Computed values

r2SCAN+rVV10 gives the reaction O-AlMe(OiPr)* + OH → O-AlMe(OCMe2)* + H2O (hydrogen abstraction by a radical; following O-H* + AlMe2(OiPr) → O-AlMe(OiPr)* + CH4; the grafted Al is bonded to one O and one OH of the surface) on (101)-oriented alpha-cristobalite SiO$_{2}$ with a silanol number of 4.9 OH/nm2 (all single silanols) (computational cell spanning 1.63 nm^2) a change in outward dipole moment per cell from the pre-reaction to the post-reaction surface (any gaseous product removed) of -0.06 e Å.
r2SCAN+rVV10 gives the reaction N-H* + SiH2(NEt2)2 → N-SiH2(NEt2)* + HNEt2 (first ligand exchange) on Si(100)-(2×1), with one NH2 and one H on each dimer, and every NH2 on the same side of the row (1.18 nm² cell) (remark: crowded by its periodic images) a transition-state shift in the cell's outward dipole with respect to the surface before the reaction step of 0.41 e Å, a transition-state Hirshfeld charge of the reacting hydrogen atom of 0.07 e and a transition-state Hirshfeld charge of the reacting silicon atom of 0.35 e.
r2SCAN+rVV10 gives the etch step Br2(g) → Br (on a further Ge) + Br (on a further Ge), with the surface's Ge-Ge and Ge-Ge parted, and Ge-H formed (the first reaction of Br2 near the Ge-Ge back bond of (*Ge)GeBr3) on Ge(111) surface with each topmost Ge atom bonded to one H atom (lateral cell size: 1.25 nm²) a difference in outward supercell dipole between the transition state and the starting surface (TS minus surface) of -0.55 e Å, a transition-state Hirshfeld charge of the reacting germanium atom of 0.01 e and an outward dipole moment of the cell with the products adsorbed, relative to the unreacted surface of -0.16 e Å.
r2SCAN+rVV10 predicts that the etch step CF4(g) → CF2 (on 1 N) + 2 F (each on 1 Al), with the surface's Al-N formed, and Al-N parted (CF4 breaking its C-F bond) on clean AlN(10$\bar{1}$0) (lateral cell size: 0.93 nm²) (remark: crowded by its periodic images) has an outward dipole moment of the cell with the products adsorbed, relative to the unreacted surface of -0.46 e Å.
r2SCAN+rVV10 predicts that the etch step (*N)2(*NH)ZrF + HCl(g) → (*N)2ZrClF···*NH2 (HCl adding across the Zr-N back bond (to *NH); Zr in place of the reacting Si atom; the site also has a dative bond to *NH) on (0001) face of beta-Si$_{3}$N$_{4}$ carrying 6.0 NH$_{2}$ and 6.0 NH groups per square nanometer (lateral cell size: 1.50 nm²) has a change in outward dipole moment per cell after the reaction step and removal of any gaseous product, relative to the surface before the step of -0.41 e Å.
r2SCAN+rVV10 gives the etch step (*Ge)(*Si)(*SiH)Ge(OH) + H2O(g) → (*Ge)(*Si)Ge(OH)2 + *SiH2 (H2O breaking the Ge-Si dimer bond) on (2×1) Si$_{0.5}$Ge$_{0.5}$(100) with one hydrogen atom chemisorbed on each atom of the surface dimers (reacting Ge with initial Ge–O 1.81 Å, Ge–Si 2.40 and 2.48 Å and Ge–Ge 2.45 Å, 2.48 Å bond cleaved, 1.22 nm² supercell) (remark: one random arrangement of the alloy) a difference in outward supercell dipole between the transition state and the starting surface (TS minus surface) of 0.26 e Å, a transition-state Hirshfeld charge of the reacting germanium atom of 0.26 e, a transition-state Hirshfeld charge of the reacting silicon atom of -0.04 e, a transition-state Hirshfeld charge of the reacting oxygen atom of -0.18 e, a transition-state Hirshfeld charge of the reacting hydrogen atom of 0.10 e and an outward dipole moment of the cell with the products adsorbed, relative to the unreacted surface of 0.06 e Å.
r2SCAN+rVV10 predicts that the reaction O-AlCl2* + H2O → O-AlCl(OH)* + HCl (co-reactant's ligand exchange; following O-H* + AlCl3 → O-AlCl2* + HCl; the grafted Al is bonded to one O and one OH of the surface) on a-HfO$_{2}$ at a surface coverage of 6.7 OH/nm² (computational cell spanning 1.19 nm^2) (remark: one patch of a glass that a learned potential made) has a change in outward dipole moment per cell from the pre-reaction to the post-reaction surface (any gaseous product removed) of 0.29 e Å.
r2SCAN+rVV10 gives the etch step *Zr + *OH + HF(g) + HF(g) → *Zr-F + HF(g) + H2O(g) (HF turning OH into H2O, with a second HF as the proton's relay) on hydroxylated m-ZrO$_{2}$(001) with 7.5 bridging OH per nm² (lateral cell size: 1.07 nm²) a change in outward dipole moment per cell after the reaction step and removal of any gaseous product, relative to the surface before the step of -0.17 e Å.
r2SCAN+rVV10 gives the reaction H2(g) + Cl* → H* + HCl(g) (exchange with a surface group; the molecule's H atom bonds to the surface group's Cl atom, and the rest of the molecule stays on the surface) at a surface Ga atom on otherwise clean GaP(001)-2×4, mixed-dimer model (one P neighbour carrying H, 2.36 nm² slab cell) a change in outward dipole moment per cell from the pre-reaction to the post-reaction surface (any gaseous product removed) of 0.40 e Å.
r2SCAN+rVV10 gives the etch step *Al + *OH + HF(g) + HF(g) → *Al-F + HF(g) + H2O(g) (HF turning OH into H2O, with a second HF as the proton's relay) on hydroxylated (1$\bar{1}$02) surface of α-Al$_{2}$O$_{3}$, with terminal and bridging OH at 4.1 and 4.1 nm⁻² respectively (lateral cell size: 1.22 nm²) (remark: the saddle covers only a later part of the step) a difference in outward supercell dipole between the transition state and the starting surface (TS minus surface) of -0.17 e Å.
r2SCAN+rVV10 gives the etch step F2(g) → F (on 1 As) + F (on 1 Ga) (F2 breaking its F-F bond) on clean GaAs(110) (lateral cell size: 1.35 nm²) an outward dipole moment of the cell with the products adsorbed, relative to the unreacted surface of -0.32 e Å.
r2SCAN+rVV10 predicts that the reaction As(CH3)3(g) → As(CH3)2* + CH3* (dissociative adsorption; As(CH3)2 goes to the P atom and CH3 to the In atom) at the two atoms of one dimer (bare In and bare P) on clean mixed-dimer InP(001)-2×4 (computational cell spanning 2.77 nm^2) has a transition-state shift in the cell's outward dipole with respect to the surface before the reaction step of 0.29 e Å and a Δμ$_{z}$ (outward), adsorbed-product state minus pre-step surface of 0.36 e Å.
r2SCAN+rVV10 gives the etch step *InF3 + *O + HF(g) + H2O(g) → *InF3-F + *O-H + H2O(g) (HF splitting its H-F bond over InF3 and O, with H2O as the proton's relay) on fluorinated (111) surface of bixbyite In$_{2}$O$_{3}$ (10.1 F per nm²) (at a site with one In that starts bonded to O at 2.09, O at 2.17, O at 2.29, F at 2.11, F at 2.16 and F at 2.24 Å, 1.78 nm² cell) (remark: the surface has many forms, and lower ones may exist) a difference in outward supercell dipole between the transition state and the starting surface (TS minus surface) of 0.15 e Å.